First-principles data

Calculations on the Cl + La system (two neutral atoms in free space) (lowest-energy spin-unrestricted solution found) with scalar-relativistic r2SCAN yield a ⟨S²⟩ at 2 Å of 2.00 and a ⟨S²⟩ at 2.2 Å of 2.00.
With PBEsol on rescaled r2SCAN geometries (VASP), we obtain for Ga-site Zn at the (111) ISF in cubic gallium arsenide (space group F4̄3m) (-1 charge state, referenced to the corresponding bulk site on the energetically favored side of the polar fault) (remark: not checked against measurements; uncertain by about 0.005 eV from the potential step across the fault) a site energy at 0.4 Å from the fault center toward the cation face (hexagonal stacking) of 0.019 eV and an E_site (hexagonal stacking, 2.9 Å from the fault midplane toward the anion face) of 0.007 eV.
Calculations on Ca_Al in alpha-aluminum oxide (energetically preferred configuration in each charge state) with HSE06 (remark: the supercell may bias an open shell's anisotropy; not checked against measurements) yield a change in defect formation energy at -1.5% volumetric strain under hydrostatic deformation, charge state +1, Fermi level at the VBM of 329 meV, a change in defect formation energy at +1.5% volumetric strain under hydrostatic deformation, charge state +1, Fermi level at the VBM of -327 meV, a change in defect formation energy at -2% biaxial strain in the (001) plane for charge state +1, with the Fermi level at the VBM of 720 meV, a change in defect formation energy at +2% biaxial strain in the (001) plane for charge state +1, with the Fermi level at the VBM of -516 meV, a ΔE_form (-1% strain, uniaxial stress ∥ [100], q = +1, EF at VBM, most stable orientation) of 91 meV and a ΔE_form (+1% strain, uniaxial stress ∥ [100], q = +1, EF at VBM, most stable orientation) of -111 meV.
Calculations on tetragonal MgHg₂ (space group I4/mmm) (relaxed using the r2SCAN functional) with LAK + Boltzmann transport with a constant mean free path (remark: the same calculation in r2SCAN missed its lab check; a component's sign depends on the scattering that is assumed) yield an ordinary Hall coefficient R0 at 295 K in a weak field parallel to a (negative for electron-like carriers) of 0.983 ×10⁻¹⁰ m³/C, a low-field ordinary RH (295 K, H ∥ c) of -1.90 ×10⁻¹⁰ m³/C and an ordinary Hall coefficient R0 in the weak-field limit at 295 K, averaged over directions (negative for electron-like carriers) of 0.024 ×10⁻¹⁰ m³/C.
Calculations on a loss peak (mostly the O-H stretch of weakly hydrogen-bonded OH bonded to Si) in the infrared difference spectrum (after less before, reacting groups only, field normal to the surface, 20 cm-1 line width) of the step O-H* + RuCp2 → O-Ru(C5H5)* + CpH on hydroxylated (101) face of α-cristobalite SiO₂ with 4.9 OH nm⁻² present as single silanols (in-plane cell area of 1.6 nm²) with r2SCAN+rVV10 (remark: such values missed their lab check in r2SCAN+rVV10; the product may have lower forms) yield a ν̃_harm of 3697 cm⁻¹.
Calculations on the reaction Si-Si + NH3 → Si-NH2 + H-Si of one molecule with one Si-Si bond in amorphous hydrogenated silicon with 10 at.% hydrogen content (simulated as H₁₂Si₁₀₈) (at one 2.45 Å bond picked for a low product, with the attacked Si bonded to 1 H and 3 Si, and the leaving Si to 4 Si at angles of 109°, 119° and 122° to the bond) with rev-vdW-DF2 on r2SCAN+rVV10 geometries (remark: barely checked against measurements; a learned potential made the glass; other bonds change too; probably about 0.2 eV too low, to judge by coupled cluster on molecules; the highest of 2 saddles; includes the molecule's move from another atom, where it may react more easily) yield an ETS − E(lowest state of the molecule beside the bond) of 2.01 eV.
With r2SCAN, we obtain for an added Ge atom in a-InGaZnO₄ (charge q = +4, average of all cells) (remark: not checked against measurements; a learned potential made the glass; a saddle is unconfirmed; charge or spin leaves the guest in some cells; a lower path may be missing) an Em (10 Å, from lowest-energy site) of 5.25 eV.
Calculations on a Ga atom (bonded to 4 O; 2.57 Å from the defect) at an O vacancy (charge 0; the missing O was bonded to 2 In and 1 Ga; nearest metals In at 1.7 Å, In at 1.7 Å, Ga at 2.6 Å, Ga at 3.1 Å and Ga at 3.3 Å) in amorphous In-Ga oxide (In:Ga = 2:1) with LAK on r2SCAN geometries (remark: such values missed their lab check; a learned potential made the glass; it may ionize in a larger cell) yield a gallium-71 quadrupolar coupling C_Q of -16.3 MHz.
Calculations on the band of the Mo-Cl stretch of Cl bonded to Mo (mixed with the motion of the slab's own bonds; one mode per cell) at the reacting site after the step MoO2Cl2 → MoO2Cl* + Cl* on bare AlN(10-10) (in-plane cell area of 0.9 nm²) with r2SCAN+rVV10 (remark: not checked against measurements; the product may have lower forms; less sure, as it couples to atoms that were held) yield an IR intensity per cell with the field normal to the surface of 15 km/mol.
Calculations on the gas-phase dissociation BCl2(OEt) → BCl(OEt) + Cl with ωB97M-V//ωB97X-D3(BJ) (remark: not checked against measurements) yield a ΔE_diss(0 K) of 5.24 eV.
Calculations on an O atom (bonded to 1 In and 2 Ga; 3.21 Å from the defect) at an O vacancy (charge 0; the missing O was bonded to 2 In and 1 Ga; nearest metals Ga at 1.6 Å, In at 1.9 Å, In at 2.4 Å, Ga at 3.0 Å and Ga at 3.4 Å) in amorphous In-Ga mixed oxide with a molar In-to-Ga ratio of 1:2 with r2SCAN (remark: such values missed their lab check; a learned potential made the glass) yield an oxygen-17 quadrupolar coupling C_Q of 5.85 MHz and an asymmetry parameter η of the electric field gradient tensor of 0.42.
With ωB97M-V//ωB97X-D3(BJ), we obtain for the gas-phase dissociation SiH2(iBu)⁺ → SiH(iBu)⁺ + H (remark: not checked against measurements) a dissociation energy (T = 0 K) of 3.91 eV.